According to r2SCAN+rVV10, a full inhibitor layer of 3-hexyne (bound by hexyne → C6H9* + ½ H2) on bare cubic TaN(100), distorted (1.54 nm² supercell, coverage of 3.2 molecules/nm²) (remark: its electronic state is in doubt) has a mean length of the C-Ta bonds to the surface of 2.12 Å, a mean Bader charge of a molecule's largest adsorbed fragment of -1.12 e and a change in the cell's dipole moment from the uninhibited surface (positive if its positive end points outward) of -0.12 e Å.